DFT results

Task: estimate the RPBE on r2SCAN geometries result for substitutional Hf on the W site in amorphous W<sub>64</sub>B<sub>20</sub>N<sub>16</sub> (unweighted average over sites) (remark: not checked against measurements; a learned potential made the glass; some hops end in hardly any well; only 2 sites gave a value; sites were chosen for an easy hop of the host's atom).
Answer: vacancy-mediated migration barrier into an adjacent W vacancy 0.61 eV

Q: What does r2SCAN meta-GGA give for F2 Sr1 (space group Fm-3m) (fluorite structure, uniaxial tension along [100], all other stress components relaxed)?
A: The length of the most stretched F–F bond at 0% tensile strain is 2.894 angstrom, the length of the most stretched F–F bond at 1% tensile strain is 2.923 angstrom, the length of the most stretched F–F bond at 2.5% tensile strain is 2.967 angstrom, the length of the most stretched F–F bond at 5% tensile strain is 3.039 angstrom, the length of the most stretched F–F bond at 7.5% tensile strain is 3.111 angstrom and the length of the most stretched F–F bond at 10% tensile strain is 3.184 angstrom.

Q: What does r2SCAN+rVV10 give for a loss peak (mostly the antisymmetric Si-O stretch of O bonded to two Si) in the infrared difference spectrum (after less before, reacting groups only, field normal to the surface, 20 cm-1 line width) of the step O-SiMe3* + SiCl4 → O-SiCl3* + SiMe3Cl (earlier: SiMe3(NMe2) binds at O-H and loses NMe2 as HNMe2) on α-cristobalite SiO2(101) with 4.9 single silanols per nm² (1.6 nm² cell) (remark: such values missed their lab check in r2SCAN+rVV10; the product may have lower forms)?
A: The harm. freq. is 1085 cm-1.

Task: estimate the PBEsol on rescaled r2SCAN geometries result for Ar hopping between interstitial positions in N1 Ti2 (space group P4<sub>2</sub>/mnm) (remark: not checked against measurements; in at least one functional the barrier is too small to resolve).
Answer: migration barrier for 3D diffusion without ZPE correction 2.68 eV and activation energy for three-dimensional migration including r2SCAN zero-point energy 2.66 eV

Task: estimate the harmonic transition-state theory on RPBE//rev-vdW-DF2 result for Cl transfer from Al(N(CH<sub>3</sub>)<sub>2</sub>)3Cl* to the Al/Rh-terminated RhAl(110) surface to give Al(N(CH<sub>3</sub>)<sub>2</sub>)3* and Cl*.
Answer: log10 of the reverse rate coefficient in s⁻¹ per surface site at 300 °C, for unit coverages of the reacting species 0.9

Task: estimate the r2SCAN+rVV10 result for a W substitutional on Sb (W<sub>Sb</sub>) in orthorhombic Sb<sub>2</sub>S<sub>3</sub> (Wyckoff position 4c, coordinated by 5 S at an average distance of 2.70 Å).
Answer: shortest W–S separation, defect charge 0 2.44 angstrom, W off-site displacement, q = 0 0.28 angstrom, shortest W–S separation, defect charge -2 2.42 angstrom and W off-site displacement, q = -2 0.29 angstrom

Task: estimate the r2SCAN meta-GGA result for Ca1 O1 (space group Fm-3m) (tensile axis ∥ [111], all other σ<sub>ij</sub> = 0) (remark: past the first instability in r2SCAN).
Answer: energy relative to the unstrained structure at 50% tensile strain 1672.7 meV per atom

Task: estimate the r2SCAN with HSE06 band edges result for a Si substitutional on Sn (Si<sub>Sn</sub>) in O4 Sn1 Zn2 (space group P4<sub>1</sub>22) (chemical potentials referenced to the elemental phases) (remark: not checked against measurements).
Answer: formation energy for E<sub>F</sub> in the middle of the band gap -2.52 eV and stable charge state q at midgap E<sub>F</sub> 0.00 e